## Hf0.5Zr0.5O2:(Sc,Nb) in the polar Pca2₁ phase, on 12.5% and 12.5% of cation sites respectively, stress-free, one quasi-random Hf12Zr12Sc4Nb4O64 cell
HSE06 hybrid DFT results
remark: not checked against measurements
theoretical band gap (counting any defect levels): 4.7 eV

## 180° DW on (010) in o-HfO2 (Pca21), with the tetragonal pattern kept and the polar layers shifted by half a cell, strained across the polar axis by 0% along a and +1.5% along b
r2SCAN+rVV10 results
remark: not checked against measurements
theoretical band gap (of a single domain, on the supercell's k-mesh): 5.0 eV
theoretical band gap (with the walls, on the supercell's k-mesh): 4.9 eV
valence band edge relative to a single domain's: 0.05 eV
conduction band edge relative to a single domain's: 0.00 eV

## TiO2 (anatase, 8 f.u.) with La on 1 of the Ti sites and F on 1 of the O sites, lowest arrangement found, stress-free, space group Cm
HSE06 on r2SCAN+rVV10 geometries results
remark: not checked against measurements; functionals give different space groups
theoretical band gap: 3.7 eV

## HfO2:(La,Nb) in the polar Pca2₁ phase, on 6.25% and 6.25% of cation sites respectively, (001) film at +2% biaxial strain, one quasi-random Hf28La2Nb2O64 cell
DFT-LDA results
remark: not checked against measurements
theoretical band gap (counting any defect levels): 3.1 eV

## anatase TiO2 with 2 Zn for Ti and 2 O vacancies in 8 formula units, lowest arrangement found, stress-free, space group P21
r2SCAN+rVV10 results
remark: not checked against measurements; the anatase cell is probably only metastable; the anatase cell is partly reconstructed
theoretical band gap: 3.2 eV

## P21/c-phase HfO2 with 6.25% of cation sites La, 6.25% of cation sites Sc and 3.12% of O sites vacant to compensate charge, stress-free, one quasi-random Hf28La2Sc2O62 cell
HSE06 hybrid DFT results
remark: not checked against measurements
theoretical band gap (counting any defect levels): 5.6 eV

## polar orthorhombic (Pca21) ZrO2 with Ni on 6.25% of the cation sites and compensating vacancies on 3.12% of the O sites, stress-free, one quasi-random Zr30Ni2O62 cell
r2SCAN meta-GGA results
remark: not checked against measurements
theoretical band gap (counting any defect levels): 2.4 eV

## Ti-doped tetragonal Hf0.5Zr0.5O2 (P42/nmc) with 3.12% of the cation sites substituted, stress-free, one quasi-random Zr16Hf15TiO64 cell
HSE06 on r2SCAN+rVV10 geometries results
remark: not checked against measurements
theoretical band gap (counting any defect levels): 5.2 eV

## polar Pca2₁ HfO2 containing Sr on 3.12% of cation sites together with compensating O-site vacancies on 1.56% of O sites, clamped to the polar phase's (001) plane at -1% biaxial strain, in its own lowest orientation, one quasi-random Hf31SrO63 cell
HSE06 on r2SCAN+rVV10 geometries results
remark: not checked against measurements
theoretical band gap (counting any defect levels): 5.3 eV

## antipolar orthorhombic (Pbca) HfO2 where Mo fills 6.25% and charge-compensating vacancies fill 3.12% of the cation sites, stress-free, one quasi-random Hf29Mo2O64 cell
HSE06 on r2SCAN+rVV10 geometries results
remark: not checked against measurements
theoretical band gap (counting any defect levels): 3.2 eV

## antipolar Pbca phase of Hf0.5Zr0.5O2 with Mg substituted on 9.38% of the cation sites and 4.69% of the O sites vacant for charge compensation, stress-free, one quasi-random Zr15Hf14Mg3O61 cell
r2SCAN meta-GGA results
remark: not checked against measurements
theoretical band gap (counting any defect levels): 4.1 eV

## antipolar orthorhombic (Pbca) HfO2 with Gd on 6.25% of the cation sites, Ti on 3.12% of the cation sites and compensating vacancies on 1.56% of the O sites, stress-free, one quasi-random Hf29Gd2TiO63 cell
HSE06 on r2SCAN+rVV10 geometries results
remark: not checked against measurements; 4f levels left out
theoretical band gap (counting any defect levels): 4.9 eV

## P21/c-phase ZrO2 with 6.25% of cation sites La, 6.25% of cation sites Ga and 3.12% of O sites vacant to compensate charge, stress-free, one quasi-random Zr28La2Ga2O62 cell
HSE06 hybrid DFT results
remark: not checked against measurements
theoretical band gap (counting any defect levels): 5.4 eV

## B-substituted wurtzite GaN (16.7% cation-site substitution), (0001) film at -3% biaxial strain, one quasi-random Ga40B8N48 cell, lowest unconstrained path found for polarization reversal in 48 formula units
HSE06 on r2SCAN+rVV10 geometries results
theoretical band gap (at the transition state): 3.7 eV

## polar orthorhombic (Pca21) ZrO2 with N on 3.12% of the anion sites and F on 3.12% of the anion sites, stress-free, Zr32O60N2F2 cell
DFT (PBEsol) results
remark: not checked against measurements
theoretical band gap (counting any defect levels): 3.7 eV

## orthorhombic Pca2_1 HfO2 with Y and Ti on 6.25% and 3.12% of the cation sites and compensating V_O on 1.56% of the O sites, stress-free, one quasi-random Hf29Y2TiO63 cell, uniform polarization reversal with the polar and spacer layers swapping roles
HSE06 on r2SCAN+rVV10 geometries results
remark: another path to the same state is lower
theoretical band gap (at the transition state): 4.9 eV

## orthorhombic antipolar HfO2 (space group No. 61, Pbca) containing cerium on 18.8% of its cation sites, stress-free, one quasi-random Hf26Ce6O64 cell
HSE06 on r2SCAN+rVV10 geometries results
remark: not checked against measurements
theoretical band gap (counting any defect levels): 3.9 eV

## P21/c-phase ZrO2 with 6.25% of cation sites Y, 3.12% of cation sites Ce and 1.56% of O sites vacant to compensate charge, stress-free, one quasi-random Zr29Y2CeO63 cell
HSE06 on r2SCAN+rVV10 geometries results
remark: not checked against measurements
theoretical band gap (counting any defect levels): 3.6 eV

## Ga-substituted wurtzite Al0.75Sc0.25N (8.33% cation-site substitution), (0001) film at +3% biaxial strain, one quasi-random Al32Sc12Ga4N48 cell, uniform polarization reversal through the layered hexagonal structure
HSE06 on r2SCAN+rVV10 geometries results
theoretical band gap (at the transition state): 3.0 eV

## polar Pca2₁ ZrO2 containing Gd on 6.25% of cation sites together with compensating O-site vacancies on 1.56% of O sites, (111) film at +1% biaxial strain, one quasi-random Zr30Gd2O63 cell, uniform polarization reversal through the tetragonal structure
HSE06 on r2SCAN+rVV10 geometries results
remark: the tetragonal structure is distorted; 4f levels left out
theoretical band gap (at the transition state): 5.3 eV

## rutile TiO2 supercell (16 formula units) containing 1 oxygen vacancy and 2 Al substituting for Ti, lowest arrangement found, (110) film at -2% biaxial strain, space group Fmm2
DFT (PBEsol) results
remark: not checked against measurements; the rutile cell can't hold a distortion that may lower it; for one orientation of the dopants
theoretical band gap: 2.1 eV

## vacancy-compensated Mg-doped Hf0.5Zr0.5O2 (monoclinic, P21/c) with 3.12% Mg on cation sites and 1.56% vacancies on O sites, clamped to the polar phase's (111) plane at +3% biaxial strain, in its own lowest orientation, one quasi-random Zr16Hf15MgO63 cell
DFT (PBEsol) results
remark: not checked against measurements
theoretical band gap (counting any defect levels): 3.8 eV

## perovskite-type CaTiO3 with 2 Ta on the Ti sublattice and 1 vacancy on the Ca sublattice per 8 formula units, lowest arrangement found, stress-free, space group P1
r2SCAN+rVV10 results
remark: not checked against measurements
theoretical band gap: 2.9 eV

## rock salt ZnO with Cd on 33.3% of the cation sites, stress-free, one quasi-random Zn32Cd16O48 cell
r2SCAN meta-GGA results
remark: the same calculation in HSE06 missed its lab check
theoretical band gap (counting any defect levels): 0.7 eV